Simulation summary

cubic boron nitride, Hᵢ–O(N) pair, charge +1, spin 1/2, about C3v symmetry, nucleus: B with 1 H at 1.22 Å and 3 N at 1.51 Å, 1.22 Å from the atom with the most spin by r²SCAN on HSE06 geometries (remark: this charge is never the stable one) => quadrupole coupling eQVzz/h of ¹¹B 0.11 MHz, net spin on the atom (in its Voronoi cell) 0.265 electrons